DFT results

## AlInGa2As3Sb (Amm2)
PET-MAD-S 1.6 (machine-learned potential) results
softest optical mode frequency at q = 0 (negative if unstable): 39.85 cm⁻¹

## InTl2 (I4/mmm, tetragonal)
SevenNet-l3i5 (machine-learned potential) results
softest optical mode frequency at q = 0 (negative if unstable): 23.33 cm⁻¹